Computed values

crystal  case  functional  remark  O 1s binding energy shift in the initial-state approximation, relative to the O mean in the pristine film [eV]  initial-state O 1s core-level shift (CLS) from the same atom's binding energy in the pristine structure [eV]
low-density amorphous InGaZnO$_{4}$ (5.24 g/cm³)  O atom (bonded to 3 Ga; 3.57 Å from the defect) at interstitial H (charge -1; as H on metal; nearest metals In at 1.9 Å, In at 2.1 Å, Ga at 3.1 Å, Ga at 3.1 Å and Zn at 3.4 Å)  r2SCAN  not checked against measurements; a learned potential made the glass; usually not the lowest form at this charge; without the cell's charged background, about 0.2 eV higher per unit of positive charge; with the core hole its sign may differ  0.73  0.13